DFT results

An Al atom (in CH3Al; bonded to C, and to 3 Al of the surface) of the adsorbed product of the step AlMe2* → AlMe* + Me* (earlier: AlMe3 monomer dissociates at its bond to Me) on adsorbate-free Al (111) facet (surface coverage 0.91 nm⁻²) was studied in r2SCAN ΔSCF on r2SCAN+rVV10 geometries (remark: its lab check passed, but had no case like this; the product may have lower forms), where its Al 2p3/2 binding energy (referenced to the Fermi level, calibrated to one measured line) equals 72.43 eV, its ΔBE(Al 2p3/2) vs. the substrate peak equals -0.22 eV, its initial-state Al 2p3/2 chemical shift referenced to the substrate signal equals -0.20 eV and its final-state relaxation term in BE(Al 2p3/2) − BE(substrate Al 2p3/2) equals -0.02 eV.

the bond-breaking step (CH3)2NNH2* → CH3N(CH2)NH2* + H* on fluorine-precovered molybdenum (110), 10.7 F nm⁻² (surface cell area 1.12 nm²) was studied in harmonic transition-state theory on r2SCAN+rVV10//rev-vdW-DF2 (remark: the same calculation in rev-vdW-DF2 missed its lab check on clean surfaces' barriers; the layer has a lower arrangement that the search missed; the barrier may be too high, as the path starts above the reactants' lowest state; the layer rearranges into a higher form than its reference, and a lower one may exist; any barrier to entering the layer is left out; may be too fast, as any rise to the separated fragments isn't counted), where its log10 γ (reaction probability per gas-phase collision with the surface, no blocking by the layer, 300 °C) equals 0.0.

the reaction of H3O⁺(aq) with the InAs model cluster In(OH)2(H2O)-AsH2 that hydrolyzes the In–As bond (hydrolysis, 1 extra explicit water, 1 M etchant) was studied in LC-ωPBE-D3(BJ)/SMD//B3LYP-D4 (remark: this method missed its lab check; includes the metal's uptake of water; the metal may hold too few waters; with so few waters the separated reactants lie too high, so the etchant seems too reactive), where its ΔG(separated reactants → reactant complex) at 25 °C equals -53.0 kJ mol⁻¹, its free energy of the first TS referenced to the isolated reactants, 3 H transferred, T = 25 °C equals 42.9 kJ mol⁻¹, its Gibbs energy of the reaction intermediate referenced to the infinitely separated reactants (bond still intact, nothing newly coordinated to the metal except water, 25 °C) equals -20.9 kJ mol⁻¹ and its G(product complex) − G(separated reactants) at 25 °C equals 0.8 kJ mol⁻¹.

Within DFT-HSE06, Rh incorporated on the Si sublattice in 4H-silicon carbide (4H polytype, charge 0, spin 1/2, on the hexagonal site of Si, about Cs symmetry, nucleus: Si with 4 C at 1.86 to 1.88 Å, 3.12 Å from the atom with the most spin) is found to have a Voronoi spin population of the atom of 0.025 electrons, a s-orbital spin population in the atom's PAW sphere of 0.002 electrons, a p-projected spin magnetization within the atom's PAW sphere of 0.002 electrons and a d-orbital spin population in the atom's PAW sphere of 0.007 electrons.

An N atom (in a molecule with no bond to the surface; bonded to H, C and Si; accepting an H bond from O) of intact adsorbed SiH2(NHtBu)2 on hydroxylated α-Al2O3(0001) slab carrying 15.3 bridging OH groups per square nanometer of surface (surface coverage 0.73 nm⁻²) was studied in r2SCAN on r2SCAN+rVV10 geometries, where its ground-state Bader charge of N equals -1.56 e, its q_Bader(N) with the core hole (hole charge included) equals -1.36 e and its number of electrons gained by the adsorbate on core-hole formation from Bader analysis, which overestimates the charge transfer equals 0.08.

Substitutional Hg in cubic diamond (carbon) (charge 0, spin 1, about C2v symmetry, nucleus: C with 3 C at 1.49 to 1.50 Å and 1 Hg at 1.96 Å, with the most spin, mean of 2 alike) was studied in PBEsol on HSE06 geometries, where its isotropic ¹³C hyperfine coupling constant equals 17.3 MHz, its dipolar ¹³C hyperfine coupling constant T (A∥ = a_iso + 2T) equals 22.7 MHz and its Voronoi spin population of the atom equals 0.370 electrons.

Pd incorporated on the Zr sublattice in monoclinic zirconia (charge +1, spin 1/2, about C1 symmetry, nucleus: Zr with 7 O at 2.03 to 2.39 Å, 2.39 Å from the atom with the most spin) was studied in DFT-HSE06 (remark: hardly checked against measurements for such a metal; a lower, rearranged state exists; the isotropic part lacks core polarization), where its ⁹¹Zr anisotropic hyperfine coupling constant b (A∥ = a + 2b) equals 0.41 MHz.

Within HSE06 on r2SCAN geometries, an H atom (neighbours Ga at 1.64 Å (which has 3 O), In at 1.93 Å (4 O); nearest O at 2.73 and 2.73 Å) at an O vacancy holding two H (charge +2; as one H on metal and a hydroxyl; the missing O was bonded to 1 In and 2 Ga; nearest metals Ga at 1.9 Å, In at 1.9 Å, Ga at 3.1 Å, Ga at 3.2 Å and Ga at 3.6 Å) in amorphous In-Ga-Zn oxide (In:Ga:Zn = 2:3:1) (remark: such values missed their lab check, which had only other elements; a learned potential made the glass; includes a lasting rearrangement of the glass) is found to have a ²H NMR quadrupolar coupling parameter C_Q of 0.078 MHz and an electric field gradient asymmetry parameter of 0.22.

A Zn atom (neighbours O at 1.99, 2.05 and 2.06 Å; H at 1.60 Å; nearest metal Zn at 2.70 Å; 1.6 Å from the defect) at an O vacancy holding two H (charge 0; as two H on metals; the missing O was bonded to 2 In and 2 Zn; nearest metals In at 2.2 Å, In at 2.2 Å, Zn at 2.4 Å, Zn at 3.1 Å and Zn at 3.1 Å) in amorphous oxide with a metal composition of In:Ga:Zn = 2:1:3 was studied in DFT-r2SCAN (remark: such values missed their lab check; a learned potential made the glass), where its C_Q (e²qQ/h) of ⁶⁷Zn equals -21.9 MHz and its electric field gradient asymmetry parameter equals 0.64.

Zn-Mo co-doped wurtzite AlN with 25% Zn and 8.33% Mo on the cation sites (0 GPa, one Al32Zn12Mo4N48 quasirandom supercell, lowest of the unconstrained ferroelectric switching paths found, 48 formula units) was studied in HSE06 on r2SCAN+rVV10 geometries (remark: not checked against measurements; an electronic state is unsure; a structure has almost no gap, so the k-mesh may be too coarse), where its polarization switching barrier equals 83.8 meV per formula unit.

Re incorporated on the Ge sublattice in ordered GeSe0.25S0.75 [P-1] (chemically ordered alloy, 2i position bonded to 2 sulfur and 1 selenium atoms at 2.48 Å on average, referenced to the pure elemental phases) was studied in r2SCAN+rVV10 with HSE06 band edges (remark: not checked against measurements), where its formation energy (EF = Eg/2) equals 1.58 eV and its favored charge state for the Fermi level at the gap center equals -1 e.

the second transition state for Si–N bond cleavage in the SiCN cluster model SiF3-N(CH3)2 by HF and H3O⁺ in aqueous solution (3 further explicit waters, etchant at 1 mol/L, its parts already together, associative path; at this point: Si-O forms) was studied in ωB97M-V/SMD//B3LYP-D4, where its Si-N WBO (bond to leaving group) equals 0.47, its IAO atomic charge at the Si centre equals 2.03 e, its partial charge on the leaving nitrogen from intrinsic atomic orbital analysis equals -0.48 e and its Wiberg index for the partially formed Si-O bond equals 0.07.

Within HISS, Si incorporated on the Y sublattice in C-type yttrium oxide (at the Y site with 6 O neighbors (average distance 2.28 Å), spin moment 1 μB in the 0 charge state and 0 μB in the -1 charge state, with the 0 charge state in a metastable structure) (remark: it has rearranged away from the named sites; one charge is never the lowest (negative U); such values missed their lab check) is found to have a lattice relaxation energy in charge state 0, starting from the relaxed structure of charge state -1 of 1.56 eV, a Huang-Rhys parameter for charge state 0, from the relaxed geometry of charge state -1 of 34, an effective vibrational quantum ħΩ at charge 0 along the generalized coordinate Q between charge states 0 and -1 of 42 meV, a lattice relaxation energy in charge state -1, starting from the relaxed structure of charge state 0 of 1.57 eV, a Huang-Rhys parameter for charge state -1, from the relaxed geometry of charge state 0 of 32 and an effective vibrational quantum ħΩ at charge -1 along the generalized coordinate Q between charge states 0 and -1 of 45 meV.

The etch step SF4(g) → 2 F (each on 1 In) + SF2 (on 1 P) (SF4 breaking its S-F bond) on (110)-oriented InP with a clean surface (1.47 nm² surface cell) was studied in transition-state theory on ωB97M-V//r2SCAN+rVV10 (remark: not checked against measurements; the saddle may be that of another motion), where its log10 of the pseudo-first-order rate constant in s⁻¹ per free site, from the gas at 1 Torr and 250 °C equals 4.3, its log10 of the pseudo-first-order rate constant in s⁻¹ per free site, from the gas at 1 Torr and 600 °C equals 3.1, its log k (k in s⁻¹) for barrier crossing from the initial state at 25 °C equals 9.7, its log k (k in s⁻¹) for barrier crossing from the initial state at 250 °C equals 10.8 and its log k (k in s⁻¹) for barrier crossing from the initial state at 600 °C equals 11.4.

Within rev-vdW-DF2//r2SCAN+rVV10, the reaction I* + H* → HI(g) (recombinative desorption) at two top atoms that face each other across a trough (Ge-I and Ge-H) on otherwise H-covered Si(110) (1.25 nm² cell) (remark: not checked against measurements) is found to have a reaction energy with products at infinite separation of 2.53 eV.

a lone Mo adatom at a square-microfaceted A step on Au(111) was studied in r2SCAN+rVV10 (remark: this method missed its lab check on metal adatoms; one such structure, met by chance), where its ΔE_ads relative to the free atom, after incorporation into or rearrangement of the surface equals -4.517 eV.

Within HISS, interstitial O near the interface of amorphous HfO2 on amorphous InGaZn4O7 (1.0 Å into the amorphous InGaZn4O7 from interface 2, bonded to 2 O at charge +2, bonded to 2 Hf + 1 Zn at charge -2) (remark: one site in one model; a metastable level in HSE06; the same calculation in HSE06 missed its lab check) is found to have a +2/+1 trap level above the valence band edge of amorphous InGaZn4O7 of 1.89 eV.

solid Sr(C12H26O6)(hfac)2 (C12H26O6 has SMILES COCCOCCOCCOCCOCCOC) (molecular crystal, C2/c symmetry, primitive-cell Z = 4, hypothetical structure with the Ba analogue as template) was studied in rev-vdW-DF2, where its average Sr-O bond distance equals 2.707 Å, its closest intermolecular H···H contact equals 2.05 Å, its minimum intermolecular F–H distance equals 2.36 Å and its minimum intermolecular O–H distance equals 2.45 Å.

An ordered monolayer of the thiol C10H5F17S (R-SH → RS* + H*, R = 1H,1H,2H,2H-perfluorodecyl, H* on a surface anion) on clean β-Ga2O3(010) (surface density 1.46 molecules per nm², 1 in each cell) was studied in rev-vdW-DF2 (remark: not checked against measurements; the uncoated surface has a lower, rebuilt form), where its grafting energy per molecule from the vapour onto the ungrafted surface (favourable when negative) equals -3.50 eV and its ΔE_rxn per unit area (vs uncoated surface + gas, negative if exothermic) equals -5.1 eV/nm².

The reaction Cl* + H* → HCl(g) (recombinative desorption) at the two atoms of one dimer (Ge-Cl and Sn-H) on otherwise Cl-terminated Ge(001)-(2×1) (2.56 nm² surface cell) was studied in transition-state theory on HSE06-D3(BJ)//r2SCAN+rVV10 (remark: r2SCAN+rVV10 missed its lab check on barriers; the products lie above the transition state), where its log10 of k in 1/s for the activated step at a temperature of 300 °C equals 0.6, its log10 of k in 1/s for the activated step at a temperature of 400 °C equals 2.4 and its log10 of k in 1/s for the activated step at a temperature of 500 °C equals 3.8.

Within RPBE//rev-vdW-DF2, the reaction ZrCp2Cl2* + H* → ZrCp2Cl* + HCl* on Si-terminated ZrSi2(021) (axes c < a < b) (remark: this method puts whole depositions too far uphill) is found to have a surface reaction energy ΔE, each adsorbate in its own cell of 1.33 eV.

Within PBEsol ΔSCF on r2SCAN geometries, Pt on Si's site next to Se on Si's site in diamond cubic Si [Fd-3m] (charge +2, atom: Se with 3 Si at 2.44 to 2.46 Å and 1 Pt at 2.52 Å, part of the defect) (remark: such values missed their lab check, which had only other elements; one k-point can split like atoms by about 0.3 eV; less sure, as charge may have moved towards the hole) is found to have a Se 3d binding energy minus that of selenium substituting for silicon in charge state 0 of 0.86 eV.

Within optB88-vdW//rev-vdW-DF2, dissociation of Al(Me-amd)Cl2* into AlCl2* and Me-amd* on NiAl(100) with Al termination (Me-amd: N,N'-dimethylacetamidinate) (remark: the same calculation in rev-vdW-DF2 missed its lab check) is found to have a forward barrier Ea,fwd, referenced to the adsorbed reactant of 0.75 eV and a TS energy vs. gas-phase reactant of -2.87 eV.

Si-terminated TaSi2(10-12) with H at the transition state for inward diffusion (9.8×10¹⁴ H atoms/cm² adlayer (10 per cell), weakest-bound atom, others on the surface, between most stable sites at ≤ 2.15 Å and 2.15–4.3 Å depth) was studied in rev-vdW-DF2 (remark: the saddle leads to a state with another adatom moved), where its maximum host-atom displacement induced by all H atoms in the cell equals 0.40 Å and its elastic energy stored in the cell's host lattice by all its hydrogen atoms equals 1.56 eV.

the H-transfer step from adsorbed CH2CCH2 to the Pt(111) surface, CH2CCH2* → CH2CCH* + H* was studied in r2SCAN+rVV10//rev-vdW-DF2 (remark: not checked against measurements), where its surface reaction energy ΔE, each adsorbate in its own cell equals -0.07 eV.

A W atom (in F4W; bonded to 4 F, and to 3 Ge of the surface) of the adsorbed product of the step WF5* → WF4* + F* (earlier: WF6 dissociates at its bond to F) on bare Ge(100), with buckled dimers (p(2×2)) (coverage 0.78 per nm²) was studied in PBEsol ΔSCF on r2SCAN+rVV10 geometries (remark: not checked against measurements; the product may have lower forms; less sure, as electrons probably drifted into a level that the hole pulls down; less sure for a transition metal in a compound), where its W 4f7/2 binding energy shift relative to W bonded to 6 F in gas-phase WF6 equals -6.68 eV.

Within r2SCAN ΔSCF on r2SCAN+rVV10 geometries, a Si atom (in C4H12NO3Si; bonded to 2 H and N, and to O of the surface) of the adsorbed product of the step O-SiH2(NEt2)* + O3 → O-SiH2(NEtCHMe-OOOH)* (earlier: SiH2(NEt2)2 binds at O-H and loses NEt2 as HNEt2) on (101) surface of α-cristobalite SiO2 with a single-silanol density of 4.9 nm⁻² (surface coverage 0.61 nm⁻²) (remark: not checked against measurements; the product may have lower forms) is found to have a Si 2p3/2 XPS binding-energy shift referenced to Si bonded to 2 H and 2 N in gaseous H2Si[N(C2H5)2]2 of 1.13 eV, an initial-state part of the Si 2p3/2 shift (relative to Si bonded to 2 H and 2 N in gaseous SiH2(NEt2)2) of 1.48 eV and a final-state (screening) part of the Si 2p3/2 shift (relative to Si bonded to 2 H and 2 N in gaseous SiH2(NEt2)2) of -0.35 eV.

Within r2SCAN ΔSCF, an O atom (neighbours Zn at 1.90 Å (which has 4 O), Zn at 1.93 Å (3 O), Zn at 1.98 Å (2 O); 2.61 Å from the defect) at an O vacancy with one H 2.9 Å away (charge -1; as H on metal; the missing O was bonded to 1 Ga and 3 Zn; the metals nearest to the vacant site are Zn at 1.7 Å, Ga at 1.7 Å, Zn at 1.7 Å, Zn at 2.6 Å and Zn at 2.9 Å) in amorphous oxide with a metal composition of In:Ga:Zn = 1:3:6 (remark: not checked against measurements; a learned potential made the glass; metals trap two of the electrons, and in HSE06 such forms are almost never as stable as charge +1; without the cell's charged background, about 0.2 eV higher per unit of positive charge) is found to have a XPS chemical shift ΔEb of the O 1s level relative to its mean in the defect-free film of -1.09 eV.

a shorted metal-ferroelectric-metal structure of Pca2_1 Hf0.5Zr0.5O2(001) with N-terminated TiN(111) as top and bottom electrodes (8 cation planes thick, ordered alloy, rock-salt TiN strained to fit the film, abrupt single-domain model, polarization counted from cubic fluorite, with 1 O removed for each outermost cation at its top interface) was studied in LDA on r2SCAN+rVV10 geometries (remark: not checked against measurements; an electrode reconstructed), where its interface-averaged electron Schottky barrier in the up-polarized state minus that in the down-polarized state equals -2.12 eV and its energy of the up-polarized state relative to the down-polarized state equals 1.87 J m⁻².

Within PW6B95-D3(BJ)//ωB97X-D3(BJ), the encounter complex in the gas-phase protolytic reaction of TaH2F3 with H2 yielding TaH3F2 and HF (spin multiplicity 1) (remark: not checked against measurements) is found to have a relative enthalpy at 298 K (vs. separated reactants) of -23.7 kJ mol⁻¹.

Within DFT-PBEsol, the perovskite polymorph of KNbO3 ((110)-oriented film under -2% biaxial strain, Amm2 phase, pseudocubic axes with a ≤ b) (remark: the same calculation in PBEsol on the r2SCAN+rVV10 structure missed its lab check) is found to have an optical relative permittivity parallel to a of 5.41, an ion-clamped dielectric constant along b of 5.41 and a high-frequency dielectric constant along c of 5.99.

A Ga atom (bonded to 4 O; 3.74 Å from the defect) at an O vacancy holding one H (charge -1; as H on metal; the missing O was bonded to 1 In and 2 Zn; nearest metals Zn at 1.6 Å, Zn at 1.8 Å, In at 1.8 Å, Zn at 2.8 Å and In at 2.9 Å) in amorphous oxide with a metal composition of In:Ga:Zn = 1:1:4 was studied in HSE06 on r2SCAN geometries (remark: such values missed their lab check; a learned potential made the glass; metals trap two of the electrons, and in HSE06 such forms are almost never as stable as charge +1; the sign means little, as η is near 1), where its quadrupole interaction constant C_Q of the ⁷¹Ga nucleus equals 13.5 MHz.